Relaxed structures from a DFT study of these cases:
- an O vacancy with added H near the interface of Al2O3 on GaN(0001)
- an O vacancy near the interface of Al2O3 on GaN(0001)

They can include metastable forms and reference structures, such as a clean host or a free molecule. Learned potentials proposed many of the starting structures, and made any amorphous part.

A periodic cell (Al52Ga75H5N75O78, charge -1), relaxed in HSE06:
285
Lattice="11.4785 0 0 -0.4415 11.47 0 -0.3313 -0.3754 23.6772" pbc="T T T"
N 3.454 0.891 0.001
N 5.621 3.241 0.019
N 8.772 2.448 0.126
N 2.546 4.011 0.09
N 10.974 4.791 0.095
N 7.886 5.495 0.064
N 0.815 10.104 0.082
N 6.558 0.172 0.231
N 0.361 1.693 0.2
N 4.768 6.263 0.185
N 6.989 8.553 0.151
N 3.919 9.358 0.186
N 1.702 7.071 0.264
N 10.07 7.836 0.305
N 9.172 10.881 0.287
Ga 5.182 1.484 0.689
Ga 2.184 2.201 0.702
Ga 7.387 3.735 0.683
Ga 2.575 10.633 0.749
Ga 8.32 0.727 0.846
Ga 10.506 3.022 0.755
Ga 4.328 4.472 0.758
Ga 1.238 5.25 0.782
Ga 9.609 6.003 0.791
Ga 6.574 6.753 0.77
Ga 3.501 7.574 0.82
Ga 0.366 8.367 0.841
Ga 5.684 9.825 0.805
Ga 10.982 11.351 0.802
Ga 8.704 9.08 0.885
N 5.205 1.46 2.677
N 2.133 2.223 2.677
N 10.523 2.994 2.714
N 7.415 3.746 2.682
N 4.325 4.508 2.722
N 1.246 5.285 2.734
N 9.633 6.033 2.748
N 6.546 6.805 2.732
N 2.563 10.644 2.717
N 10.97 11.399 2.744
N 8.303 0.709 2.775
N 3.457 7.581 2.759
N 0.374 8.353 2.776
N 8.739 9.109 2.809
N 5.664 9.874 2.751
Ga 3.45 0.959 3.344
Ga 5.657 3.236 3.333
Ga 7.86 5.52 3.348
Ga 6.524 0.201 3.363
Ga 0.375 1.724 3.351
Ga 8.748 2.504 3.356
Ga 2.565 4 3.353
Ga 10.964 4.771 3.373
Ga 4.78 6.291 3.356
Ga 1.693 7.063 3.385
Ga 10.078 7.822 3.378
Ga 6.968 8.588 3.392
Ga 3.888 9.376 3.366
Ga 0.816 10.138 3.395
Ga 9.196 10.906 3.385
N 6.527 0.213 5.315
N 3.437 0.975 5.305
N 0.368 1.734 5.309
N 8.754 2.504 5.311
N 5.652 3.258 5.296
N 2.557 4.02 5.313
N 10.963 4.783 5.326
N 7.86 5.549 5.3
N 4.772 6.321 5.311
N 1.684 7.076 5.333
N 10.078 7.843 5.328
N 6.972 8.619 5.335
N 3.88 9.389 5.319
N 0.802 10.147 5.34
N 9.199 10.922 5.33
Ga 8.299 0.719 5.944
Ga 5.197 1.484 5.95
Ga 7.417 3.77 5.933
Ga 4.324 4.536 5.932
Ga 9.626 6.054 5.936
Ga 6.541 6.826 5.939
Ga 8.752 9.132 5.936
Ga -0.074 -0.04 5.972
Ga 2.122 2.246 5.974
Ga 10.521 2.999 5.956
Ga 1.246 5.296 5.975
Ga 3.45 7.601 5.95
Ga 0.366 8.359 5.963
Ga 5.643 9.901 5.953
Ga 2.565 10.668 5.967
N -0.065 -0.027 7.926
N 8.296 0.722 7.894
N 5.18 1.499 7.899
N 2.113 2.27 7.938
N 10.523 3.003 7.91
N 7.416 3.781 7.878
N 4.314 4.563 7.879
N 1.239 5.314 7.938
N 9.62 6.061 7.88
N 6.549 6.853 7.884
N 3.445 7.621 7.899
N 0.369 8.371 7.913
N 8.76 9.153 7.876
N 5.634 9.921 7.9
N 2.557 10.686 7.915
Ga 6.519 0.244 8.536
Ga 8.743 2.507 8.515
Ga 5.639 3.289 8.502
Ga 10.935 4.795 8.537
Ga 7.855 5.563 8.52
Ga 4.779 6.346 8.507
Ga 10.064 7.851 8.494
Ga 6.987 8.658 8.488
Ga 9.2 10.935 8.538
Ga 3.423 0.992 8.591
Ga 0.362 1.745 8.606
Ga 2.576 4.048 8.58
Ga 1.694 7.106 8.563
Ga 3.867 9.406 8.553
Ga 0.807 10.156 8.568
N 8.74 2.518 10.448
N 5.629 3.32 10.421
N 4.802 6.374 10.433
N 10.05 7.84 10.415
N 7 8.707 10.417
N 6.495 0.283 10.48
N 10.911 4.798 10.488
N 7.838 5.563 10.479
N 1.706 7.116 10.537
N 3.849 9.424 10.501
N 0.813 10.14 10.521
N 9.224 10.955 10.482
N 3.381 1.01 10.552
N 0.357 1.754 10.596
N 2.59 4.085 10.559
Ga 6.556 6.906 11.041
Ga 8.778 9.172 11.047
Ga 5.648 9.952 11.033
Ga 8.288 0.734 11.13
Ga 5.163 1.569 11.136
Ga 10.463 3.014 11.129
Ga 7.388 3.765 11.052
Ga 4.39 4.619 11.132
Ga 1.213 5.335 11.083
Ga 9.581 6.084 11.102
Ga 3.497 7.627 11.148
Ga 0.32 8.357 11.094
Ga -0.057 -0.061 11.197
Ga 2.118 2.323 11.246
Ga 2.543 10.689 11.22
H 8.343 0.731 12.669
O 6.797 7.318 12.81
O 4.874 1.908 12.893
O 7.298 3.433 12.877
O 0.811 5.331 12.893
O 3.944 7.453 12.931
O -0.001 8.18 12.911
O 9.055 9.121 12.899
O 5.437 9.907 12.858
O 4.719 4.753 12.982
O 9.464 6.283 12.995
O -0.225 11.045 13.018
O 1.777 2.692 13.092
O 10.331 3.064 13.058
O 2.611 10.863 13.124
Al 8.333 7.695 13.644
Al -0.247 6.597 13.727
Al 5.543 3.278 13.756
Al 0.387 3.797 13.809
Al 5.434 8.268 13.787
Al 10.628 9.561 13.829
Al 8.671 2.866 13.86
Al 4.245 10.746 13.896
Al 3.981 6.042 14.085
Al 1.602 -0.197 14.353
Al 2.663 2.525 14.641
O 8.591 1.291 14.728
O 7.09 8.574 14.837
O 10.971 5.108 14.862
H 0.762 7.302 14.859
O 4.348 9.316 14.947
O 5.423 0.412 15.002
O 5.308 6.82 14.963
O 0.625 9.701 15.049
O 4.086 3.48 15.061
O 9.566 7.381 15.117
O 0.361 0.873 15.21
O 6.56 2.897 15.229
O 8.811 3.899 15.237
O 9.469 10.267 15.177
O 2.884 0.868 15.277
Al 9.224 5.574 15.294
Al 10.096 0.536 15.379
O 1.2 3.312 15.451
Al 6.941 1.1 15.568
Al 8.011 9.629 15.925
O 7.526 5.839 15.977
Al 6.55 7.319 16.145
Al 0.803 8.328 16.189
Al 2.59 6.296 16.289
Al 7.342 4.062 16.394
Al 4.402 0.809 16.494
O 7.223 11.048 16.518
Al 0.018 4.894 16.571
Al 4.008 9.081 16.618
Al 0.544 1.94 16.733
O 2.53 8.126 16.693
Al 4.301 3.882 16.781
O 10.242 1.41 16.884
O 0.912 6.323 16.863
O 9.856 5.682 17.042
Al 9.578 7.47 17.133
O 8.01 8.287 17.096
O 6.09 1.36 17.186
O 5.305 7.987 17.328
O 10.877 8.676 17.321
O 3.77 2.308 17.374
O 5.874 4.37 17.449
O 3.891 10.687 17.395
O 3.23 5.12 17.506
O -0.028 3.495 17.617
O 8.461 3.729 17.838
Al 7.044 0.254 18.066
Al 9.461 2.349 18.111
O 1.402 1.401 18.214
O 8.42 1.038 18.782
Al 9.088 5.232 18.759
O 9.675 7.085 18.992
Al 10.378 9.289 18.977
O 1.936 9.994 18.985
Al 3.4 2.348 19.097
Al 5.114 7.593 19.056
O 5.82 10.633 19.191
O -0.598 10.973 19.241
Al 1.546 0.024 19.328
Al 5.904 4.584 19.259
O 8.735 10.011 19.336
Al 3.771 10.488 19.295
Al 0.319 3.326 19.434
Al 2.917 5.302 19.385
O 2.161 3.63 19.465
O 4.68 5.939 19.46
O 1.638 6.572 19.509
O 3.768 8.595 19.494
O 10.483 2.108 19.555
O 10.686 4.842 19.616
Al 9.839 0.379 19.675
O 3.391 0.684 19.701
Al 1.935 8.375 19.713
O 4.875 3.219 19.762
O 7.549 5.141 19.751
Al -0.199 6.608 19.829
Al 7.112 9.627 19.82
O 6.54 8.013 19.935
O 0.094 8.445 19.989
O 1.502 -0.186 21.26
O 3.053 5.138 21.336
O 3.878 10.555 21.304
O 9.324 0.566 21.414
O 6.75 2.042 21.416
O 0.543 3.508 21.359
O 1.97 8.593 21.542
O 3.453 2.294 21.636
Al 5.272 2.915 21.631
O 8.963 3.82 21.615
O 5.829 4.748 21.588
O 10.814 6.317 21.581
O 7.274 9.715 21.601
Al 3.172 0.46 21.685
Al 7.623 5.105 21.686
Al 10.623 4.496 21.846
O 8.057 6.895 21.75
O 4.857 7.618 21.783
O 10.088 9.25 21.782
Al 0.488 9.635 21.819
Al 8.376 2.093 21.913
Al 2.255 3.629 21.862
Al 6.654 8.038 21.876
Al 4.498 5.877 21.994
Al 3.637 8.95 21.993
Al 8.782 10.428 22.146
Al 9.664 7.517 22.154
H 6.259 -0.216 22.888
H 0.029 1.292 22.858
H 1.366 6.742 22.923

A periodic cell (Al52Ga75H5N75O78, charge -1), relaxed in HSE06:
285
Lattice="11.4785 0 0 -0.4415 11.47 0 -0.3313 -0.3754 23.6772" pbc="T T T"
N 7.867 5.494 0.045
N 0.793 10.088 0.031
N 8.747 2.45 0.113
N 2.531 3.997 0.079
N 10.959 4.783 0.104
N 4.752 6.263 0.143
N 6.965 8.552 0.148
N 6.54 0.172 0.232
N 0.338 1.685 0.192
N 1.687 7.061 0.247
N 3.906 9.364 0.177
N 10.049 7.827 0.286
N 9.153 10.882 0.283
Ga 5.157 1.48 0.667
Ga 2.161 2.19 0.697
Ga 7.36 3.733 0.665
Ga 4.314 4.475 0.739
Ga 2.544 10.624 0.73
Ga 8.302 0.728 0.847
Ga 10.48 3.013 0.759
Ga 1.225 5.24 0.785
Ga 9.585 5.999 0.79
Ga 6.554 6.746 0.756
Ga 3.488 7.57 0.799
Ga 0.345 8.357 0.823
Ga 5.669 9.826 0.816
Ga 10.966 11.335 0.789
Ga 8.688 9.075 0.877
N 5.185 1.45 2.662
N 2.115 2.209 2.671
N 10.506 2.981 2.716
N 7.398 3.735 2.672
N 4.309 4.5 2.707
N 1.23 5.271 2.733
N 9.617 6.021 2.746
N 6.531 6.793 2.723
N 3.441 7.57 2.744
N 2.543 10.631 2.702
N 10.956 11.383 2.736
N 8.289 0.699 2.776
N 0.357 8.339 2.762
N 8.725 9.096 2.803
N 5.65 9.863 2.756
Ga 3.433 0.944 3.34
Ga 5.641 3.225 3.327
Ga 6.508 0.193 3.362
Ga 0.356 1.708 3.355
Ga 8.73 2.494 3.364
Ga 2.552 3.986 3.353
Ga 10.947 4.758 3.381
Ga 7.843 5.507 3.35
Ga 4.764 6.281 3.352
Ga 1.677 7.051 3.384
Ga 10.062 7.808 3.382
Ga 6.956 8.574 3.396
Ga 3.87 9.364 3.362
Ga 0.799 10.121 3.395
Ga 9.182 10.891 3.39
N 6.517 0.197 5.314
N 3.425 0.953 5.302
N 0.351 1.712 5.315
N 8.744 2.487 5.322
N 5.642 3.241 5.291
N 2.542 4 5.314
N 10.948 4.764 5.335
N 7.851 5.532 5.306
N 4.76 6.304 5.307
N 1.668 7.056 5.335
N 10.065 7.82 5.333
N 6.965 8.601 5.34
N 3.866 9.37 5.316
N 0.787 10.123 5.341
N 9.187 10.897 5.338
Ga 7.407 3.753 5.947
Ga 4.313 4.517 5.931
Ga 6.53 6.808 5.948
Ga -0.085 -0.064 5.986
Ga 8.29 0.698 5.955
Ga 5.186 1.465 5.95
Ga 2.107 2.222 5.978
Ga 10.512 2.982 5.981
Ga 1.229 5.276 5.988
Ga 9.615 6.035 5.961
Ga 3.435 7.582 5.951
Ga 0.348 8.336 5.98
Ga 8.746 9.106 5.961
Ga 5.633 9.883 5.954
Ga 2.549 10.646 5.973
N -0.072 -0.061 7.941
N 8.293 0.696 7.906
N 5.175 1.477 7.898
N 2.1 2.235 7.94
N 10.523 2.983 7.943
N 7.413 3.762 7.894
N 4.308 4.538 7.875
N 9.613 6.037 7.91
N 6.539 6.831 7.892
N 3.43 7.596 7.899
N 0.349 8.339 7.932
N 8.763 9.115 7.907
N 5.628 9.9 7.9
N 2.541 10.657 7.922
N 1.222 5.286 7.957
Ga 6.511 0.221 8.547
Ga 8.739 2.48 8.537
Ga 5.633 3.266 8.508
Ga 4.767 6.323 8.508
Ga 6.978 8.636 8.505
Ga 3.42 0.964 8.592
Ga 0.355 1.704 8.634
Ga 2.57 4.013 8.573
Ga 10.918 4.779 8.596
Ga 7.847 5.548 8.553
Ga 1.68 7.081 8.577
Ga 10.062 7.811 8.567
Ga 3.861 9.382 8.551
Ga 0.794 10.115 8.599
Ga 9.195 10.904 8.561
N 5.63 3.297 10.428
N 4.781 6.351 10.431
N 6.991 8.691 10.431
N 6.49 0.263 10.491
N 3.391 0.975 10.548
N 8.745 2.49 10.471
N 2.593 4.032 10.539
N 7.822 5.557 10.508
N 1.697 7.078 10.546
N 10.057 7.782 10.51
N 3.846 9.396 10.495
N 9.22 10.917 10.504
N 0.355 1.688 10.63
N 10.898 4.787 10.575
N 0.805 10.071 10.554
Ga 7.391 3.75 11.057
Ga 4.381 4.592 11.126
Ga 1.234 5.289 11.078
Ga 6.522 6.893 11.066
Ga 3.481 7.604 11.133
Ga 8.772 9.139 11.077
Ga 5.635 9.935 11.057
Ga 8.284 0.701 11.151
Ga 5.162 1.552 11.153
Ga 2.125 2.273 11.248
Ga 10.477 2.973 11.154
Ga 0.327 8.29 11.205
Ga 2.538 10.656 11.212
Ga -0.067 -0.145 11.264
Ga 9.537 6.052 11.275
H 8.328 0.658 12.689
O 6.618 7.406 12.819
O 4.87 1.937 12.91
O 7.319 3.416 12.877
O 1.131 5.233 12.929
O 3.817 7.466 12.946
O 9.077 9.011 12.904
O 5.339 9.944 12.871
O 4.726 4.782 12.97
O 1.822 2.602 13.092
O 10.387 3.086 13.074
O 9.04 6.141 13.126
O 0.169 7.995 13.073
O -0.24 10.822 13.059
O 2.573 10.896 13.101
Al 8.179 7.701 13.666
Al 5.584 3.314 13.753
Al 0.471 3.752 13.827
Al 5.295 8.314 13.809
Al 8.713 2.92 13.879
Al 4.187 10.829 13.921
Al 10.608 9.321 13.996
Al 3.903 6.032 14.06
Al 0.734 6.596 14.052
Al 1.572 -0.198 14.305
Al 2.74 2.496 14.632
O 8.623 1.334 14.722
O -0.329 5.231 14.828
Al 9.31 5.723 14.934
O 6.981 8.615 14.854
O 5.469 0.453 15.004
O 4.127 3.54 15.042
O 5.138 6.861 15.025
O 4.241 9.381 14.969
O 0.338 0.905 15.097
O 9.563 7.589 15.095
O 6.646 2.967 15.226
O 8.969 3.998 15.202
O 0.702 9.806 15.225
O 9.45 10.245 15.185
Al 10.099 0.506 15.345
O 2.937 0.835 15.263
O 1.263 3.243 15.441
H 0.816 7.457 15.399
Al 6.981 1.157 15.564
O 7.528 5.909 15.727
Al 7.981 9.624 15.929
Al 6.512 7.314 16.124
Al 7.468 4.185 16.326
Al 2.405 6.342 16.369
Al 4.45 0.823 16.497
O 7.257 11.086 16.516
Al 0.552 1.915 16.646
Al -0.152 4.902 16.61
Al 4.029 9.086 16.653
Al 4.383 3.928 16.764
O 2.557 8.113 16.831
Al 0.992 9.05 16.783
O 10.278 1.297 16.887
O 9.777 5.783 16.961
Al 9.601 7.556 16.998
O 7.978 8.28 17.096
O 6.126 1.396 17.185
O 0.931 6.02 17.219
O 3.817 2.344 17.327
O 5.323 8.026 17.35
O 5.958 4.462 17.414
O 10.809 8.791 17.397
O 3.946 10.71 17.43
O -0.185 3.411 17.549
O 3.347 5.196 17.455
O 8.517 3.78 17.795
Al 7.152 0.344 18.048
Al 9.596 2.424 18.041
O 1.462 1.341 18.083
O 1.545 9.815 18.431
Al 9.084 5.318 18.701
O 8.478 1.158 18.774
Al 3.343 2.322 19.021
O 9.708 7.169 18.997
Al 5.061 7.656 19.062
Al 10.287 9.257 19.068
Al 1.519 -0.061 19.161
Al 5.903 4.628 19.227
O 5.903 10.763 19.214
O 2.12 3.643 19.337
Al 2.906 5.313 19.307
O 8.689 10.071 19.346
Al 4.082 10.63 19.323
O -0.639 10.969 19.288
Al 0.298 3.405 19.408
O 3.74 8.799 19.419
O 10.695 4.896 19.523
O 4.659 5.998 19.481
O 3.385 0.581 19.58
O 10.555 2.131 19.557
O 1.696 6.64 19.564
Al 1.93 8.435 19.632
Al 9.851 0.447 19.672
O 4.835 3.249 19.702
O 7.553 5.186 19.72
Al -0.17 6.625 19.796
Al 7.11 9.665 19.849
O 6.486 8.079 19.94
O 0.101 8.483 20.073
O 1.568 -0.289 21.115
O 0.543 3.577 21.329
O 3.056 5.089 21.296
O 3.978 10.617 21.31
O 9.309 0.594 21.413
O 6.73 2.063 21.377
O 3.403 2.259 21.534
O 5.823 4.756 21.542
O 2.031 8.669 21.462
Al 5.248 2.93 21.569
O 8.959 3.836 21.597
Al 7.613 5.119 21.65
O 10.791 6.31 21.557
O 7.238 9.743 21.623
Al 3.155 0.435 21.651
O 8.022 6.912 21.732
O 4.826 7.641 21.75
Al 0.466 9.586 21.743
O 10.029 9.249 21.756
Al 8.353 2.11 21.895
Al 2.241 3.623 21.862
Al 10.611 4.508 21.873
Al 4.478 5.884 21.936
Al 6.628 8.058 21.88
Al 3.658 9.002 21.992
Al 9.637 7.512 22.131
Al 8.759 10.452 22.14
H -0.012 1.293 22.85
H 6.245 -0.229 22.89
H 1.346 6.713 22.906
N 3.092 0.507 23.644
N 5.259 2.862 23.656

A periodic cell (Al52Ga75H4N75O79), relaxed in r2SCAN:
285
Lattice="11.4785 0 0 -0.4415 11.47 0 -0.3313 -0.3754 23.6772" pbc="T T T"
N 7.839 5.502 0.045
N 8.725 2.453 0.128
N 2.514 4.018 0.066
N 10.929 4.803 0.096
N 6.943 8.554 0.14
N 0.79 10.102 0.065
N 6.526 0.172 0.236
N 0.326 1.698 0.191
N 4.731 6.282 0.171
N 3.882 9.353 0.169
N 1.661 7.071 0.252
N 10.024 7.842 0.31
N 9.143 10.901 0.289
Ga 5.152 1.486 0.696
Ga 2.148 2.209 0.708
Ga 7.344 3.741 0.703
Ga 10.466 3.026 0.767
Ga 4.297 4.473 0.756
Ga 1.201 5.246 0.792
Ga 9.562 6.006 0.813
Ga 6.539 6.752 0.789
Ga 3.454 7.571 0.836
Ga 5.647 9.829 0.824
Ga 2.54 10.63 0.77
Ga 10.955 11.354 0.82
Ga 8.284 0.733 0.873
Ga 0.326 8.362 0.854
Ga 8.667 9.095 0.901
N 5.183 1.444 2.674
N 2.111 2.205 2.675
N 10.499 2.979 2.718
N 7.393 3.733 2.689
N 4.305 4.494 2.714
N 1.221 5.266 2.737
N 6.526 6.79 2.741
N 2.542 10.622 2.722
N 8.282 0.693 2.793
N 9.606 6.018 2.758
N 3.431 7.565 2.764
N 0.346 8.334 2.781
N 8.713 9.095 2.817
N 5.641 9.853 2.758
N 10.949 11.38 2.753
Ga 5.637 3.218 3.347
Ga 6.503 0.181 3.38
Ga 3.43 0.94 3.354
Ga 0.35 1.707 3.368
Ga 8.729 2.487 3.383
Ga 2.544 3.982 3.364
Ga 10.938 4.754 3.394
Ga 7.84 5.503 3.379
Ga 4.758 6.274 3.372
Ga 1.666 7.043 3.403
Ga 10.05 7.803 3.406
Ga 6.948 8.571 3.42
Ga 3.869 9.355 3.39
Ga 0.793 10.115 3.415
Ga 9.175 10.885 3.416
N 6.524 0.168 5.33
N 3.433 0.932 5.314
N 0.352 1.695 5.328
N 8.752 2.465 5.34
N 5.651 3.218 5.309
N 2.548 3.983 5.324
N 10.95 4.75 5.346
N 7.861 5.516 5.333
N 4.764 6.287 5.326
N 1.67 7.04 5.35
N 3.878 9.348 5.34
N 10.063 7.802 5.358
N 6.968 8.583 5.362
N 0.791 10.104 5.357
N 9.188 10.873 5.361
Ga 4.322 4.496 5.936
Ga -0.084 -0.085 5.996
Ga 8.293 0.676 5.971
Ga 5.198 1.436 5.954
Ga 2.112 2.2 5.975
Ga 10.519 2.971 5.994
Ga 7.419 3.734 5.959
Ga 1.23 5.258 5.993
Ga 9.627 6.017 5.996
Ga 6.537 6.79 5.963
Ga 3.435 7.561 5.97
Ga 0.349 8.316 5.993
Ga 8.745 9.084 5.992
Ga 5.642 9.861 5.986
Ga 2.555 10.622 5.979
N 8.299 0.661 7.93
N 5.201 1.427 7.911
N 2.114 2.194 7.947
N 7.439 3.733 7.915
N 4.334 4.505 7.893
N 6.554 6.803 7.914
N 3.433 7.568 7.931
N 0.358 8.307 7.948
N 5.647 9.866 7.949
N 2.557 10.616 7.934
N -0.067 -0.102 7.957
N 10.541 2.97 7.968
N 1.238 5.258 7.966
N 9.644 6.009 7.965
N 8.76 9.081 7.951
Ga 8.765 2.439 8.536
Ga 5.661 3.215 8.479
Ga 2.579 3.982 8.539
Ga 4.782 6.3 8.496
Ga 6.534 0.182 8.587
Ga 3.442 0.919 8.564
Ga 0.356 1.667 8.613
Ga 7.866 5.525 8.561
Ga 1.674 7.043 8.595
Ga 10.081 7.794 8.598
Ga 6.983 8.59 8.552
Ga 3.879 9.353 8.565
Ga 0.81 10.075 8.597
Ga 9.199 10.872 8.576
Ga 10.965 4.753 8.653
N 5.686 3.21 10.42
N 4.79 6.324 10.445
N 3.431 0.912 10.544
N 8.784 2.422 10.482
N 2.649 3.961 10.513
N 7.846 5.526 10.536
N 6.983 8.609 10.514
N 3.879 9.357 10.542
N 9.219 10.873 10.531
N 6.512 0.209 10.58
N 0.351 1.628 10.635
N 1.694 7.027 10.59
N 10.083 7.784 10.559
N 0.843 10.017 10.562
N 11 4.763 10.717
Ga 7.454 3.702 10.983
Ga 4.436 4.526 10.994
Ga 5.166 1.5 11.127
Ga 2.125 2.204 11.096
Ga 6.521 6.82 11.13
Ga 3.465 7.567 11.063
Ga 8.763 9.101 11.08
Ga 5.654 9.876 11.122
Ga 8.32 0.659 11.221
Ga 10.497 2.941 11.156
Ga 1.383 5.222 11.214
Ga 2.558 10.605 11.21
Ga -0.492 11.254 11.229
Ga 9.588 6.04 11.268
Ga 0.352 8.26 11.281
H 8.345 0.573 12.767
O 7.386 3.301 12.819
O 5.028 4.785 12.81
O 4.763 2.081 12.977
O 1.938 2.396 13.003
O 2.167 5.358 13.024
O 6.463 7.259 12.985
O 3.812 7.371 13.013
O 8.868 9.041 12.957
O 5.366 9.824 12.977
O -0.193 10.611 13.006
O 10.324 2.881 13.123
O 8.988 6.213 13.065
O 2.648 10.934 13.125
O 0.03 7.902 13.206
O 2.476 7.898 13.468
Al 5.799 3.403 13.635
Al 8.075 7.639 13.687
Al 3.778 5.49 13.823
Al 0.44 2.711 13.916
Al 8.721 3.066 13.94
Al 1.109 6.576 13.873
Al 10.448 9.266 13.911
Al 5.274 8.246 13.955
Al 4.211 10.712 13.994
Al 3.337 2.23 14.081
O -0.153 5.235 14.208
Al 1.139 11.23 14.209
O 0.271 1.046 14.597
Al 9.762 5.842 14.683
O 8.627 1.548 14.91
O 3.94 3.776 14.872
O 5.43 0.504 14.971
O 8.7 4.436 15.046
O 9.406 7.672 15.064
O 6.871 8.406 15.098
O 4.308 9.311 15.11
O 9.484 10.387 15.14
O 2.949 0.915 15.234
O 6.562 3.092 15.238
Al 10.16 0.658 15.28
O 4.352 6.41 15.257
O 0.831 9.934 15.347
O 1.071 3.311 15.443
Al 6.935 1.252 15.571
O 1.523 6.228 15.621
Al 8.022 9.716 15.835
Al 0.371 4.903 16.077
Al 7.444 4.353 16.41
Al 3.012 6.584 16.394
O 7.162 11.106 16.411
Al 4.406 0.892 16.51
O 10.424 5.899 16.488
Al 4.291 4.01 16.659
O 10.571 1.555 16.756
Al 6.85 7.579 16.759
Al 4.076 9.198 16.819
Al 0.773 2.25 16.871
O 7.747 6.111 16.933
O 2.596 8.216 16.949
Al 1.059 9.226 16.885
Al 9.65 7.444 16.957
O 6.107 1.443 17.186
O 8.202 8.641 17.218
O 3.787 2.433 17.267
O 5.858 4.436 17.391
O -0.586 8.732 17.35
O 3.184 5.195 17.482
O 5.307 8.042 17.491
O 3.945 10.815 17.492
O 0.253 3.798 17.625
O 8.636 3.812 17.684
Al 7.128 0.334 17.994
Al 9.608 2.415 17.968
O 1.617 1.438 18.183
O 1.546 9.897 18.504
O 8.563 1.102 18.585
Al 8.911 5.312 18.709
O 9.633 7.003 18.779
Al 10.331 9.403 18.936
Al 3.315 2.345 19.002
O -0.608 11.096 19.146
Al 5.815 4.603 19.215
O 5.932 10.774 19.214
Al 1.566 0.015 19.251
O 1.542 6.622 19.333
Al 5.011 7.676 19.274
O 10.589 2.196 19.431
Al 0.28 3.554 19.449
Al 2.853 5.333 19.375
O 4.595 5.994 19.442
O 3.689 8.84 19.431
O 8.756 10.126 19.425
Al 4.098 10.681 19.431
O 2.146 3.666 19.478
O 3.415 0.62 19.642
O 10.532 4.894 19.607
Al 1.836 8.433 19.621
Al 9.875 0.507 19.671
O 4.804 3.223 19.705
O 7.454 5.102 19.741
Al -0.326 6.632 19.775
O 6.549 8.096 19.913
Al 7.161 9.695 19.87
O -0.015 8.472 19.969
O 1.543 -0.262 21.138
O 6.708 2.04 21.35
O 0.494 3.627 21.334
O 2.969 5.213 21.312
O 3.954 10.612 21.34
O 9.316 0.647 21.384
O 1.956 8.649 21.429
O 10.763 6.369 21.55
O 3.391 2.294 21.587
Al 5.228 2.916 21.605
O 8.906 3.839 21.61
O 5.749 4.76 21.564
O 4.806 7.65 21.643
O 7.249 9.764 21.634
Al 3.148 0.476 21.72
Al 7.555 5.109 21.692
O 8.017 6.912 21.709
Al 2.21 3.664 21.846
O 10.048 9.284 21.79
Al 0.437 9.624 21.829
Al 8.315 2.13 21.934
Al 10.55 4.546 21.872
Al 6.639 8.074 21.907
Al 4.436 5.895 22
Al 3.599 8.99 22.004
Al 9.616 7.546 22.174
Al 8.771 10.496 22.153
H -0.024 1.305 22.846
H 6.235 -0.22 22.892
H 1.325 6.721 22.909
N 3.082 0.509 23.663
N 5.253 2.864 23.661
